DFT results

When AgPdLaMg (space group #160) is calculated with PBEsol, the elastic stiffness coefficient c13 is 48.92 GPa, the elastic stiffness coefficient c33 is 86.55 GPa, the elastic stiffness coefficient c44 is 27.64 GPa, the unscreened plasma energy averaged over polarisation directions is 4.504 eV, the basal-plane Drude plasma energy ħω_p is 5.079 eV and the Drude ħω_p (c-axis component) is 3.044 eV.

We ran PBEsol on ScHfZnCd (space group P4mm) and found that its elastic stiffness coefficient c13 is 93.10 GPa, its elastic stiffness coefficient c33 is 101.6 GPa, its elastic stiffness coefficient c44 is 76.51 GPa, its unscreened plasma energy averaged over polarisation directions is 3.087 eV, its basal-plane Drude plasma energy ħω_p is 2.981 eV and its Drude ħω_p (c-axis component) is 3.290 eV.

We ran PBEsol on CoMn (space group #187) and found that its elastic stiffness coefficient c13 is 168.1 GPa, its elastic stiffness coefficient c33 is 600.6 GPa, its elastic stiffness coefficient c44 is 162.6 GPa, its Hill-averaged Poisson ratio is 0.277, its vL (polycrystal) is 7.429 km s⁻¹ and its polycrystalline shear wave velocity is 4.126 km s⁻¹.

We ran PBEsol on GaKO2 (space group #122) and found that its elastic stiffness coefficient c13 is 52.61 GPa, its elastic stiffness coefficient c33 is 60.58 GPa, its elastic stiffness coefficient c44 is 38.02 GPa, its Hill-averaged Poisson ratio is 0.312, its vL (polycrystal) is 5.162 km s⁻¹ and its polycrystalline shear wave velocity is 2.699 km s⁻¹.

When CaHfN2 (space group I-42d) is calculated with PBEsol, the elastic stiffness coefficient c13 is 99.32 GPa, the elastic stiffness coefficient c33 is 77.61 GPa, the elastic stiffness coefficient c44 is 62.76 GPa, the Hill-averaged Poisson ratio is 0.355, the vL (polycrystal) is 4.338 km s⁻¹ and the polycrystalline shear wave velocity is 2.058 km s⁻¹.

When ordered MgSe0.5Te0.5 (space group #166) is calculated with PBEsol, the elastic stiffness coefficient c13 is 33.24 GPa, the elastic stiffness coefficient c33 is 104.4 GPa, the elastic stiffness coefficient c44 is 38.74 GPa, the Hill-averaged Poisson ratio is 0.231, the vL (polycrystal) is 4.812 km s⁻¹ and the polycrystalline shear wave velocity is 2.847 km s⁻¹.

We ran PBEsol on CaZn7O8 (space group P3m1) and found that its elastic stiffness coefficient c13 is 103.8 GPa, its elastic stiffness coefficient c33 is 181.4 GPa, its elastic stiffness coefficient c44 is 32.74 GPa, its Hill-averaged Poisson ratio is 0.380, its vL (polycrystal) is 5.826 km s⁻¹ and its polycrystalline shear wave velocity is 2.565 km s⁻¹.

When ZnLi2SiTe4 (space group #121) is calculated with BLYP+D3(BJ)-ATM, the elastic stiffness coefficient c13 is 27.90 GPa, the elastic stiffness coefficient c33 is 48.50 GPa, the elastic stiffness coefficient c44 is 13.78 GPa, the Hill-averaged Poisson ratio is 0.330, the vL (polycrystal) is 3.429 km s⁻¹ and the polycrystalline shear wave velocity is 1.727 km s⁻¹.

We ran HSE06+D3(BJ) on Sn3ZrS8 (space group #166) and found that its elastic stiffness coefficient c13 is 14.75 GPa, its elastic stiffness coefficient c33 is 42.19 GPa, its elastic stiffness coefficient c44 is 11.67 GPa and its Hill-averaged Poisson ratio is 0.252.

We ran PBEsol on Be2FrBO3F2 (space group #155) and found that its elastic stiffness coefficient c13 is 26.62 GPa, its elastic stiffness coefficient c33 is 46.35 GPa, its elastic stiffness coefficient c44 is 19.91 GPa, its Hill-averaged Poisson ratio is 0.247, its vL (polycrystal) is 4.835 km s⁻¹ and its polycrystalline shear wave velocity is 2.804 km s⁻¹.

We ran PBEsol on PtTa (space group #123) and found that its elastic stiffness coefficient c13 is 191.6 GPa, its elastic stiffness coefficient c33 is 465.0 GPa, its elastic stiffness coefficient c44 is 169.9 GPa, its unscreened plasma energy averaged over polarisation directions is 6.575 eV, its basal-plane Drude plasma energy ħω_p is 6.733 eV and its Drude ħω_p (c-axis component) is 6.247 eV.

When GaAuNiSr (space group #160) is calculated with PBEsol, the elastic stiffness coefficient c13 is 30.03 GPa, the elastic stiffness coefficient c33 is 94.94 GPa, the elastic stiffness coefficient c44 is 16.79 GPa, the Hill-averaged Poisson ratio is 0.312, the vL (polycrystal) is 3.539 km s⁻¹ and the polycrystalline shear wave velocity is 1.851 km s⁻¹.

When In2YCsBr6 (space group #146) is calculated with HISS, the elastic stiffness coefficient c13 is 8.98 GPa, the elastic stiffness coefficient c33 is 12.24 GPa, the elastic stiffness coefficient c44 is 4.30 GPa, the Hill-averaged Poisson ratio is 0.424, the vL (polycrystal) is 1.959 km s⁻¹ and the polycrystalline shear wave velocity is 0.712 km s⁻¹.

When PtCu2Al (space group P4/mmm) is calculated with r2SCAN, the elastic stiffness coefficient c13 is 144.3 GPa, the elastic stiffness coefficient c33 is 233.3 GPa, the elastic stiffness coefficient c44 is 86.12 GPa, the Hill-averaged Poisson ratio is 0.343, the vL (polycrystal) is 4.900 km s⁻¹ and the polycrystalline shear wave velocity is 2.397 km s⁻¹.

When Al2GaB2P5 (space group #160) is calculated with PBEsol, the elastic stiffness coefficient c13 is 53.39 GPa, the elastic stiffness coefficient c33 is 252.1 GPa, the elastic stiffness coefficient c44 is 50.77 GPa, the Hill-averaged Poisson ratio is 0.251, the HV (empirical estimate) is 9.344 GPa and the vL (polycrystal) is 7.893 km s⁻¹.

When YTeI (space group #129) is calculated with PBEsol, the elastic stiffness coefficient c13 is 32.86 GPa, the elastic stiffness coefficient c33 is 111.4 GPa, the elastic stiffness coefficient c44 is 0.45 GPa and the Hill-averaged Poisson ratio is 0.424.

When Ag7Co (space group #139) is calculated with PBEsol (remark: not the ground state), the elastic stiffness coefficient c13 is 113.3 GPa, the elastic stiffness coefficient c33 is 148.5 GPa, the elastic stiffness coefficient c44 is 62.71 GPa, the maximum local spin moment is 1.732 μ_B, the Hill-averaged Poisson ratio is 0.356 and the vL (polycrystal) is 4.095 km s⁻¹.

When Hf2N2Se (space group #194) is calculated with PBEsol, the elastic stiffness coefficient c13 is 101.2 GPa, the elastic stiffness coefficient c33 is 274.4 GPa, the elastic stiffness coefficient c44 is 86.58 GPa, the Hill-averaged Poisson ratio is 0.302, the vL (polycrystal) is 5.134 km s⁻¹ and the polycrystalline shear wave velocity is 2.736 km s⁻¹.

When RuMoHf2 (space group #123) is calculated with PBEsol, the elastic stiffness coefficient c13 is 127.9 GPa, the elastic stiffness coefficient c33 is 328.7 GPa, the elastic stiffness coefficient c44 is 62.12 GPa, the Hill-averaged Poisson ratio is 0.333, the vL (polycrystal) is 4.617 km s⁻¹ and the polycrystalline shear wave velocity is 2.309 km s⁻¹.

We ran PBEsol on RbSbTe2 (space group #160) and found that its elastic stiffness coefficient c13 is 19.06 GPa, its elastic stiffness coefficient c33 is 48.79 GPa, its elastic stiffness coefficient c44 is 17.14 GPa, its Hill-averaged Poisson ratio is 0.275, its vL (polycrystal) is 3.023 km s⁻¹ and its polycrystalline shear wave velocity is 1.684 km s⁻¹.

We ran PBEsol on In4ZnP4S (space group #160) and found that its elastic stiffness coefficient c13 is 38.53 GPa, its elastic stiffness coefficient c33 is 123.6 GPa, its elastic stiffness coefficient c44 is 27.33 GPa, its Hill-averaged Poisson ratio is 0.297, its vL (polycrystal) is 4.831 km s⁻¹ and its polycrystalline shear wave velocity is 2.596 km s⁻¹.

We ran PBEsol on TaKN2 (space group #122) and found that its elastic stiffness coefficient c13 is 41.05 GPa, its elastic stiffness coefficient c33 is 77.42 GPa, its elastic stiffness coefficient c44 is 26.77 GPa, its Hill-averaged Poisson ratio is 0.287, its vL (polycrystal) is 4.104 km s⁻¹ and its polycrystalline shear wave velocity is 2.243 km s⁻¹.

When PbMgCs2S4 (space group #121) is calculated with PBEsol, the elastic stiffness coefficient c13 is 7.23 GPa, the elastic stiffness coefficient c33 is 85.31 GPa, the elastic stiffness coefficient c44 is 8.94 GPa, the Hill-averaged Poisson ratio is 0.278, the vL (polycrystal) is 2.966 km s⁻¹ and the polycrystalline shear wave velocity is 1.644 km s⁻¹.

We ran PBEsol on Ag2CuZr (space group #139) and found that its elastic stiffness coefficient c13 is 121.9 GPa, its elastic stiffness coefficient c33 is 154.9 GPa, its elastic stiffness coefficient c44 is 58.73 GPa, its unscreened plasma energy averaged over polarisation directions is 4.252 eV, its basal-plane Drude plasma energy ħω_p is 4.707 eV and its Drude ħω_p (c-axis component) is 3.150 eV.